Calculated properties

Task: estimate the r²SCAN result for Ca2Pt2Sn(100) surface [Immm] (t_film = 8.9 Å).
Answer: average DOS within approximately ±0.2 eV of the Fermi level 0.624 states/eV per atom

Q: What does LDA give for CaTaN2 [R-3m]?
A: The average DOS within approximately ±0.2 eV of the Fermi level is 0.334 states/eV per atom and the Fermi velocity averaged over the Fermi surface is 5.765 10⁵ m/s.

Task: estimate the r²SCAN result for FePt3(100) surface [I4/mmm] (t_film = 3.9 Å).
Answer: average DOS within approximately ±0.2 eV of the Fermi level 0.815 states/eV per atom, spin polarization near EF -41.99 % and maximum site-projected spin moment 3.524 μ_B

Task: estimate the BEEF-vdW result for a thin (10-10)-oriented layer of AuBi (thickness t ≈ 12 Å).
Answer: average DOS within approximately ±0.2 eV of the Fermi level 0.400 states/eV per atom

Q: What does HSE06 give for RbWCl6 [R-3m]?
A: The average DOS within approximately ±0.2 eV of the Fermi level is 0.614 states/eV per atom.

Q: What does SCAN+rVV10 give for Mg3PdIn(001) surface [C2/m] (t_film = 8.7 Å) (remark: doubtful)?
A: The average DOS within approximately ±0.2 eV of the Fermi level is 0.552 states/eV per atom.

Q: What does MS-PBEl give for the (10-11) surface of Zr3O2 [R-3c] (9.2 Å film)?
A: The average DOS within approximately ±0.2 eV of the Fermi level is 0.552 states/eV per atom.

Q: What does PBEsol give for Ni2AuZn(100) surface [I-4m2] (t_film = 5.6 Å)?
A: The average DOS within approximately ±0.2 eV of the Fermi level is 1.310 states/eV per atom.

Task: estimate the TM result for Hf2TiMoN2(010) surface [Amm2] (t_film = 3.7 Å).
Answer: average DOS within approximately ±0.2 eV of the Fermi level 1.029 states/eV per atom

Q: What does MS-B86bl give for Sc4Co2Au [R-3m]?
A: The average DOS within approximately ±0.2 eV of the Fermi level is 0.494 states/eV per atom.

Q: What does PBEsol give for Y3Sb2Te(10-10) surface [P-3m1] (t_film = 11.2 Å)?
A: The average DOS within approximately ±0.2 eV of the Fermi level is 0.713 states/eV per atom.

Q: What does PBEsol give for La2AgSi [P21/m]?
A: The average DOS within approximately ±0.2 eV of the Fermi level is 1.040 states/eV per atom, the isotropic shear modulus μ (Hill approximation) is 19.47 GPa, the Young's modulus (Voigt–Reuss–Hill average) is 52.14 GPa, the Poisson's ratio νH in the Hill approximation is 0.339, the longitudinal wave speed cL in a polycrystal is 3.495 km/s and the speed of sound (shear waves, polycrystal) is 1.726 km/s.

Task: estimate the LDA result for ScCrAs2(11-20) surface [R-3m] (t_film = 7.5 Å).
Answer: average DOS within approximately ±0.2 eV of the Fermi level 0.608 states/eV per atom, spin polarization near EF 41.94 % and maximum site-projected spin moment 3.106 μ_B

Task: estimate the optB88-vdW result for the (100) surface of Pd6SnTe2 [I4mm] (8.0 Å film).
Answer: average DOS within approximately ±0.2 eV of the Fermi level 0.587 states/eV per atom

Task: estimate the HSE03 result for AuCu2InSn4(10-10) surface [P-3m1] (t_film = 11.3 Å).
Answer: average DOS within approximately ±0.2 eV of the Fermi level 0.312 states/eV per atom

Q: What does vdW-DF give for IrCo2Ga [F-43m]?
A: The average DOS within approximately ±0.2 eV of the Fermi level is 1.149 states/eV per atom, the Fermi velocity averaged over the Fermi surface is 1.927 10⁵ m/s, the spin polarization near EF is -70.29 % and the maximum site-projected spin moment is 1.708 μ_B.

Q: What does HISS+SOC give for a two-dimensional (2D) nanosheet of V2Se [P4/nmm] (layer count 2)?
A: The average DOS within approximately ±0.2 eV of the Fermi level is 0.444 states/eV per atom.

Q: What does LDA give for Sc5AuCu4(110) surface [P4/mmm] (t_film = 9.2 Å)?
A: The average DOS within approximately ±0.2 eV of the Fermi level is 0.983 states/eV per atom.

Task: estimate the PBEsol result for the (10-11) surface of V4Pt [R-3m] (7.0 Å film).
Answer: average DOS within approximately ±0.2 eV of the Fermi level 1.111 states/eV per atom

Task: estimate the PBEsol result for ScZr2Au6(100) surface [C2/m] (t_film = 6.5 Å).
Answer: average DOS within approximately ±0.2 eV of the Fermi level 0.760 states/eV per atom

Task: estimate the HSE06 result for Zr3Au2Zn4(001) surface [C2/m] (t_film = 7.0 Å).
Answer: average DOS within approximately ±0.2 eV of the Fermi level 0.487 states/eV per atom

Task: estimate the r2SCAN+SOC result for CaRh2GaSi(100) surface [P4/nmm] (t_film = 8.2 Å).
Answer: average DOS within approximately ±0.2 eV of the Fermi level 0.387 states/eV per atom

Task: estimate the GAM result for ScNiAl2(001) surface [Cmcm] (t_film = 16.6 Å).
Answer: average DOS within approximately ±0.2 eV of the Fermi level 0.623 states/eV per atom

Q: What does HSE06 give for B2 VRu(110) surface [Pm-3m] (t_film = 16.8 Å)?
A: The average DOS within approximately ±0.2 eV of the Fermi level is 0.981 states/eV per atom.

Q: What does HSE06 give for Sc2PdAg [Fm-3m]?
A: The average DOS within approximately ±0.2 eV of the Fermi level is 0.591 states/eV per atom and the Fermi velocity averaged over the Fermi surface is 6.560 10⁵ m/s.

Q: What does HISS give for the (110) surface of BaCa [P4/nmm] (9.9 Å film)?
A: The average DOS within approximately ±0.2 eV of the Fermi level is 1.189 states/eV per atom.

Q: What does HSEsol give for the (11-20) surface of CaAu2Al [R-3m] (4.5 Å film) (remark: doubtful)?
A: The average DOS within approximately ±0.2 eV of the Fermi level is 0.275 states/eV per atom.

Q: What does PBEsol give for HoCuAs2(101) surface [P4/nmm] (t_film = 3.6 Å)?
A: The average DOS within approximately ±0.2 eV of the Fermi level is 0.978 states/eV per atom, the spin polarization near EF is -72.28 % and the maximum site-projected spin moment is 3.549 μ_B.

Task: estimate the PBEsol result for PtCu3(100) surface [I4/mmm] (t_film = 7.4 Å).
Answer: average DOS within approximately ±0.2 eV of the Fermi level 0.408 states/eV per atom

Q: What does SOGGA give for a thin (11-20)-oriented layer of Ti2SnN (around 8 Å in thickness, indices relative to the ordered structure's axes, outermost Sn exchanged for Pb)?
A: The average DOS within approximately ±0.2 eV of the Fermi level is 0.649 states/eV per atom.

Q: What does TM give for a sheet of PtSe4 [P21/c] (1 layer)?
A: The average DOS within approximately ±0.2 eV of the Fermi level is 0.381 states/eV per atom.

Q: What does r²SCAN give for Y2ScAu(010) surface [Imm2] (t_film = 12.7 Å)?
A: The average DOS within approximately ±0.2 eV of the Fermi level is 1.317 states/eV per atom.